[PBEsol] Zn4PbS2Te3 (Cm, monoclinic): formation energy from the elements = -0.43 eV/atom
[TPSS] CaAgTe2 (calcium silver telluride) (P4/mmm, tetragonal): formation energy from the elements = -0.75 eV/atom